Computed values

At the DFT (r2SCAN) level, ThYLa2N4 (Imma, #74) shows a theoretical density of 7.88 g/cc, an energy above the convex hull of competing phases of 25 meV/atom, an atomization energy per atom of 6.35 eV/atom and a DOS at E_F of 0.19 per eV per atom.

At the r²SCAN+rVV10 level, Nb2CuF14 (C2, #5) shows a theoretical density of 3.49 g/cc, an energy above the convex hull of competing phases of 73 meV/atom and an atomization energy per atom of 4.47 eV/atom.

At the DFT (r2SCAN) level, SrSbO3 (P21/c, #14) shows a theoretical density of 5.97 g/cc, an energy above the convex hull of competing phases of 128 meV/atom and an atomization energy per atom of 4.77 eV/atom.

According to DFT-PBEsol, Sn4RhSm4 (C2/m, #12) has a theoretical density of 8.41 g/cc, an energy above the convex hull of competing phases of 20 meV/atom and a DOS at E_F of 0.61 per eV per atom.

According to DFT (r2SCAN), AlLuO3 (P63/mmc, #194) has a theoretical density of 7.35 g/cc, an energy above the convex hull of competing phases of 83 meV/atom and an atomization energy per atom of 6.82 eV/atom. In the lab, AlLuO3 (Pnma) shows a density of 8.4 g/cm³ (298 K, Ce-activated).

According to DFT (r2SCAN), Ta (Pmma, #51) has a theoretical density of 16.55 g/cc, an energy above the convex hull of competing phases of 69 meV/atom, an atomization energy per atom of 7.90 eV/atom and a DOS at E_F of 0.96 per eV per atom. As measured, Ta (Im-3m) has a density of 16.67 g/cm³ (293 K, X-ray) and a cohesive energy of 8.09 eV per atom.

At the DFT (r2SCAN) level, TiZnNa2S4 (I-4, #82) shows a theoretical density of 2.49 g/cc, an energy above the convex hull of competing phases of 63 meV/atom and an atomization energy per atom of 3.83 eV/atom.

At the DFT (r2SCAN) level, Ba2MgTeO6 (R-3m) shows a theoretical density of 6.19 g/cc, an energy above the convex hull of competing phases of 19 meV/atom and an atomization energy per atom of 5.01 eV/atom.

At the DFT (r2SCAN) level, PtMg4F12 (P21212, #18) shows a theoretical density of 4.27 g/cc, an energy above the convex hull of competing phases of 71 meV/atom and an atomization energy per atom of 4.46 eV/atom.

According to DFT (r2SCAN), LiN3 (C2/m) has a theoretical density of 1.90 g/cc, an energy above the convex hull of competing phases of 52 meV/atom and an atomization energy per atom of 4.15 eV/atom. In experiments on it, the density is 1.83 g/cm³ (298 K).

According to DFT (r2SCAN), CoCaGe3 (Pm-3n, #223) has a theoretical density of 6.19 g/cc, an atomization energy per atom of 4.02 eV/atom and a DOS at E_F of 0.289 per eV per atom.

According to r²SCAN+rVV10, Si4B2O11 (P-1, #2) has a theoretical density of 2.02 g/cc, an energy above the convex hull of competing phases of 78 meV/atom and an atomization energy per atom of 6.56 eV/atom.

At the DFT (r2SCAN) level, RbLaO2 (R-3m) shows a theoretical density of 5.38 g/cc, an energy above the convex hull of competing phases of -102 meV/atom and an atomization energy per atom of 5.42 eV/atom.

At the DFT (r2SCAN) level, Sc2Co3Si4 (Cmce) shows a theoretical density of 5.31 g/cc, an energy above the convex hull of competing phases of 44 meV/atom, an atomization energy per atom of 5.22 eV/atom and a DOS at E_F of 0.47 per eV per atom.

At the DFT (r2SCAN) level, Ir2NiGe6 (Immm, #71) shows a theoretical density of 9.79 g/cc, an energy above the convex hull of competing phases of 49 meV/atom, an atomization energy per atom of 4.86 eV/atom and a DOS at E_F of 0.27 per eV per atom.

According to DFT (r2SCAN), Lu7Zr8N16 (R-3m) has a theoretical density of 9.02 g/cc, an energy above the convex hull of competing phases of 17 meV/atom, an atomization energy per atom of 6.87 eV/atom and a DOS at E_F of 0.18 per eV per atom.

According to DFT (r2SCAN), LiSbTeO6 (R3) has a theoretical density of 5.92 g/cc and an atomization energy per atom of 4.03 eV/atom.

At the r²SCAN+rVV10 level, MoTe5O18 (P-3) shows a theoretical density of 6.20 g/cc, an energy above the convex hull of competing phases of 16 meV/atom and an atomization energy per atom of 4.08 eV/atom.

At the r²SCAN+rVV10 level, Ba2LaO3 (Immm) shows a theoretical density of 6.62 g/cc, an energy above the convex hull of competing phases of 39 meV/atom, an atomization energy per atom of 5.81 eV/atom and a DOS at E_F of 0.26 per eV per atom.

According to r²SCAN+rVV10, KPt4Ga3 (P4/mmm) has a theoretical density of 11.88 g/cc, an atomization energy per atom of 4.85 eV/atom and a DOS at E_F of 0.365 per eV per atom.

At the DFT (r2SCAN) level, InBO2 (R-3c, #167) shows a theoretical density of 4.04 g/cc, an energy above the convex hull of competing phases of 187 meV/atom and an atomization energy per atom of 5.39 eV/atom.

According to r²SCAN+rVV10, Zr9Cs4N12 (P-3m1, #164) has a theoretical density of 4.05 g/cc, an energy above the convex hull of competing phases of 22 meV/atom, an atomization energy per atom of 6.13 eV/atom and a DOS at E_F of 0.26 per eV per atom.

At the DFT (r2SCAN) level, Ca3TeO6 (R3) shows a theoretical density of 4.28 g/cc, an energy above the convex hull of competing phases of 32 meV/atom and an atomization energy per atom of 5.15 eV/atom.

According to r²SCAN+rVV10, MnBiSbS4 (Cmc21, #36) has a theoretical density of 5.23 g/cc, an energy above the convex hull of competing phases of 8 meV/atom and an atomization energy per atom of 3.60 eV/atom.

According to r²SCAN+rVV10, Cd3Se2S (Cc, #9) has a theoretical density of 5.36 g/cc, an energy above the convex hull of competing phases of 3 meV/atom and an atomization energy per atom of 2.82 eV/atom.

At the r²SCAN+rVV10 level, Bi2LiNaSe4 (R3m, #160) shows a theoretical density of 6.00 g/cc, an energy above the convex hull of competing phases of 26 meV/atom and an atomization energy per atom of 3.15 eV/atom.

At the DFT (r2SCAN) level, Ni2TbGe2 (I4/mmm, #139) shows a theoretical density of 8.80 g/cc, an energy above the convex hull of competing phases of -44 meV/atom and a DOS at E_F of 0.61 per eV per atom.

At the DFT (r2SCAN) level, TaO2F (P-6m2, #187) shows a theoretical density of 5.91 g/cc, an energy above the convex hull of competing phases of 49 meV/atom and an atomization energy per atom of 6.86 eV/atom.

At the DFT (r2SCAN) level, InPd6Hf3 (P4/mmm, #123) shows a theoretical density of 12.41 g/cc, an energy above the convex hull of competing phases of 23 meV/atom, an atomization energy per atom of 5.38 eV/atom and a DOS at E_F of 0.64 per eV per atom.

According to DFT (r2SCAN), Y2ScInN4 (P2/c) has a theoretical density of 6.13 g/cc, an energy above the convex hull of competing phases of 83 meV/atom and an atomization energy per atom of 5.69 eV/atom.

According to DFT-PBEsol, Ir2Ba2CsSi7 (Cmcm, #63) has a theoretical density of 6.34 g/cc and a DOS at E_F of 0.36 per eV per atom.

At the DFT (r2SCAN) level, L12 Mn3Ge shows a theoretical density of 7.13 g/cc, an energy above the convex hull of competing phases of 21 meV/atom and a DOS at E_F of 0.54 per eV per atom.